monoclinic Rb$_2$TaNbO$_6$ [No. 8], on the lattice of K2TaNbO6; PBEsol; mean distance to the nearest neighbour: 2.115 Å; mean distance from the Rb site to its 12 nearest neighbours: 2.825 Å
tetragonal CuAuHgSiSe$_4$ [No. 82]; r2SCAN; volume: 24 Å³ per atom
Hf5Mo [Cmmm]; PBEsol+DMFT; largest lasting moment of a d shell in the paramagnet: 0.111 μB; largest instantaneous moment of a d shell: 1.697 μB; mass enhancement of the quasiparticles: 1.021
TiTa2W3 [P-3m1]; PET-OMat-S (machine-learned potential); formation energy: 0.0 eV per atom
AgNi2Ga [P4/mmm]; r2SCAN; lowest optical phonon at the zone centre (negative if imaginary): 113.1 cm⁻¹
rhombohedral HgZn$_5$S$_4$Te$_2$ [No. 146], +4.5% shear strain between [11-20] and [0001]; r2SCAN; lowest optical phonon at the zone centre (negative if imaginary): 40.05 cm⁻¹
solid hydrogen peroxide (HO), +1.6% biaxial strain in the (110) plane; GLLB-SC; calculated smallest direct gap: 8.145 eV
monoclinic BaSrSn$_2$S$_4$ [No. 10]; PET-OMat-S (machine-learned potential); lowest optical phonon at the zone centre (negative if imaginary): -51.95 cm⁻¹
cubic Zn$_4$OTe$_3$ [No. 215]; r2SCAN; volume: 23 Å³ per atom
tetragonal CdAg$_2$VS$_4$ [No. 82]; PBEsol (remark: without LO-TO splitting); highest zone-center phonon: 408 cm⁻¹
monoclinic PbSn$_5$Te$_6$ [No. 12]; HSE06 (remark: doubtful); hole mass (harmonic mean over directions): 0.049 m_e
orthorhombic Ba$_4$TeSeH$_4$ [No. 65]; r2SCAN; highest zone-centre vibration of the computed cell: 892.9 cm⁻¹; energy of mixing from Ba2TeH2 and Ba2SeH2 in the I4/mmm structure: 10.94 meV/atom